When Se substituting for S (4-fold site) in MgTi4S8 [R-3m] (3.12% Se) is calculated with r²SCAN+D3(BJ), the density of states within about 0.4 eV of the Fermi energy is 0.458 states/eV per atom.
We ran HSE06 on a neutral Ba vacancy in BaLa2FeS5 [I4/mcm] (36-atom cell) and found that its calculated largest eigenvalue gap in the neighborhood of the Fermi level is 0.296 eV, its cell spin magnetic moment is 18 μB and its largest on-site spin moment is 3.674 μB.